Computed values

Crystal & Method & Remark & Result \\
\hline
film of ZnTe (100) on Sr$_{2}$ZnN$_{2}$ (001) & r2SCAN+rVV10 & - & ideal work of separation 1.03 J/m^2; minimum atom–atom distance between film and substrate 1.90 angstrom; interfacial dipole 2.79 eV \\
film of ZrN (100) on MoB$_{2}$ (10$\bar{1}$4) & r2SCAN+rVV10 & - & ideal work of separation 2.44 J/m^2; minimum atom–atom distance between film and substrate 2.42 angstrom; interfacial contact potential -2.65 eV \\
film of SrZnO$_{2}$ (100) on InGaN$_{2}$ (010) [wurtzite (10-10)] & r2SCAN+rVV10 & - & ideal work of separation 1.92 J/m^2; minimum atom–atom distance between film and substrate 1.84 angstrom; interfacial dipole -0.87 eV \\
film of ErMg (100) on fcc Co (100) & r2SCAN+rVV10 & - & ideal work of separation 3.20 J/m^2; minimum atom–atom distance between film and substrate 2.52 angstrom; interfacial contact potential -1.42 eV \\
film of TiSi$_{2}$ (001) [Fddd] on tetragonal PbTiO$_{3}$ (100) & r2SCAN+rVV10 & this method failed a lab check: work of separation & ideal work of separation 1.68 J/m^2 \\
film of SrMg$_{2}$N$_{2}$ (0001) on Ag$_{2}$MoO$_{4}$ (111) & r2SCAN+rVV10 & - & ideal work of separation 1.89 J/m^2; minimum atom–atom distance between film and substrate 2.00 angstrom; interfacial dipole -0.18 eV \\
film of Ca$_{2}$SnO$_{4}$ (010) on Bi$_{2}$O$_{2}$Se (112) & r2SCAN+rVV10 & - & ideal work of separation 1.73 J/m^2; minimum atom–atom distance between film and substrate 2.24 angstrom; interfacial dipole -1.98 eV \\
F-43m GaN(100) on I-4 ZnIn2Te4(100) & r2SCAN+rVV10 & - & ideal work of separation 1.67 J/m^2; minimum atom–atom distance between film and substrate 1.83 angstrom; interfacial dipole 0.50 eV \\